SnTeSe4 in C2/m | r2SCAN+rVV10 | electrons per atom (filled shells, Sn 5s) 1.3 | band centre from the valence band top (filled shells, Sn 5s) -8.02 eV | electrons per atom (filled shells, Sn 5p) 2.1 | electrons per atom (filled shells, Te 5s) 2.0 | band centre from the valence band top (filled shells, Te 5s) -11.52 eV | electrons per atom (filled shells, Te 5p) 3.2
Ti2BC in Cmcm | r²SCAN | elastic constant (C11) 442 GPa | elastic constant (C12) 143 GPa | elastic constant (C13) 106 GPa | elastic constant (C22) 409 GPa | elastic constant (C23) 96.2 GPa | elastic constant (C33) 492 GPa
RbZn(HSeO3)2Cl in P2/c | r²SCAN | field gradient Vzz (Se) -39.0 ×10²¹ V/m² | field gradient's asymmetry (Se) 0.33 | field gradient Vzz (Cl) 9.26 ×10²¹ V/m² | field gradient's asymmetry (Cl) 0.18 | quadrupole coupling size (Cl) 18.3 MHz | highest NQR line (Cl) 9.20 MHz
AuNbS3 in P21/m | r2SCAN+rVV10 | elastic constant (C11) 183 GPa | elastic constant (C12) 28.0 GPa | elastic constant (C13) 30.2 GPa | elastic constant (C22) 170 GPa | elastic constant (C23) 18.7 GPa | elastic constant (C33) 50.5 GPa
KPu4Br8 in R-3m | r2SCAN+rVV10 | volume 33.5 Å³/atom
HfVCr4 in F-43m | r²SCAN | plasma frequency 4.44 eV | rms Fermi velocity 4.22 ×10⁵ m/s | resistivity times mean free path 10.9 ×10⁻¹⁶ Ω m²
Y4AuC2 in Cmcm | r²SCAN | mean Bader charge (Y) 1.65 e | mean Bader charge (Au) -2.00 e | mean Bader charge (C) -2.30 e
UCl2F2 in C2/m | r2SCAN+rVV10 shifted to the HSE06 gap | onset of direct absorption at 1 per μm 3.56 eV | calculated onset above band gap 0.11 eV | onset of direct absorption at 10 per μm 5.94 eV | direct absorption at 589 nm 0.00 per μm | efficiency of an ideal solar cell 0.5 μm thick by direct absorption 1.0 %